rVV10 run on CoTeBr (Pmmn) finished: cell length a = 3.686 Å, b lattice parameter = 5.211 Å, lattice constant c = 7.455 Å
DFT-r2SCAN run on MnPdNi4 (P4mm) finished: cell length a = 2.655 Å, lattice constant c = 10.16 Å, mass per unit volume = 9.186 g/cc, mean nearest-neighbor separation = 2.481 Å, average distance between Mn and its 12 nearest neighbours = 2.634 Å
DFT-r2SCAN run on cubic perovskite BaMoO3 (Pm-3m), Cd substituting for Mo, 1 in 8 finished: cell length a = 4.070 Å, average bond length at the dopant site (6 nearest neighbors) = 2.176 Å, change in average atomic volume = 2.429 %
DFT-r2SCAN run on Sc8SnSb5 (I-4), As-on-Sb substitution (As_Sb) (site 1 of 2), site fraction 1/10 finished: cell length a = 8.632 Å, lattice constant c = 8.698 Å, average bond length at the dopant site (8 nearest neighbors) = 2.898 Å, change in average atomic volume = -1.400 %
DFT-PBEsol run on In7Sn2 (P-31m) finished: cell length a = 5.678 Å, lattice constant c = 8.321 Å
DFT-r2SCAN run on Rh2PdSb (I4/mmm) finished: cell length a = 4.155 Å, lattice constant c = 7.150 Å
DFT-r2SCAN run on 4H-ZnS (P63mc), Br substituting for S (site 1 of 2), 1 in 16 finished: cell length a = 3.846 Å, lattice constant c = 12.58 Å, change in average atomic volume = 2.929 %
DFT-PBEsol run on MnAu8Cu2 (C2/m) finished: cell length a = 14.21 Å, b lattice parameter = 4.032 Å, lattice constant c = 6.362 Å, mass per unit volume = 16.79 g/cc, mean nearest-neighbor separation = 2.716 Å, lattice angle β of the conventional cell = 107.5 °
DFT-r2SCAN run on Cs3LaI6 (P4_2/m) finished: cell length a = 10.72 Å, lattice constant c = 8.829 Å
DFT-r2SCAN run on FeCo2Ga (Fm-3m), Ni-on-Co substitution (Ni_Co), site fraction 1/16 finished: cell length a = 5.678 Å, average bond length at the dopant site (8 nearest neighbors) = 2.477 Å, change in average atomic volume = 0.326 %
DFT-r2SCAN run on AuAl7 (Fm-3m), Ge-on-Al substitution (Ge_Al) (next to 12 Al), site fraction 1/56 finished: cell length a = 7.984 Å, average bond length at the dopant site (12 nearest neighbors) = 2.837 Å, change in average atomic volume = 0.094 %
DFT-r2SCAN run on CrPdAu2 (P4/mmm) finished: cell length a = 4.015 Å, lattice constant c = 4.014 Å, mass per unit volume = 14.18 g/cc, mean nearest-neighbor separation = 2.839 Å, average distance between Au and its 12 nearest neighbours = 2.839 Å
DFT-HSE06 run on NiTeO4 (Imma) (remark: not the ground state) finished: cell length a = 6.046 Å, b lattice parameter = 6.046 Å, lattice constant c = 8.631 Å, mass per unit volume = 5.270 g/cc, mean nearest-neighbor separation = 1.941 Å, shortest interatomic distance = 1.864 Å
DFT-r2SCAN run on PtS (P4_2/m), Ge-on-S substitution (Ge_S), site fraction 1/16 finished: cell length a = 6.449 Å, lattice constant c = 6.678 Å, average bond length at the dopant site (4 nearest neighbors) = 2.441 Å, change in average atomic volume = 0.867 %
DFT-r2SCAN run on teepleite (Na2H4BO4Cl), Br-on-Cl substitution (Br_Cl), site fraction 1/4 finished: cell length a = 7.275 Å, lattice constant c = 4.803 Å, average bond length at the dopant site (4 nearest neighbors) = 2.352 Å, change in average atomic volume = 1.585 %
DFT-r2SCAN run on Ti2FeRh5B2 (P4/mbm), Pd substituting for Rh (14-fold site), 1 in 20 finished: cell length a = 9.089 Å, lattice constant c = 3.042 Å, average bond length at the dopant site (2 nearest neighbors) = 2.208 Å, change in average atomic volume = 0.218 %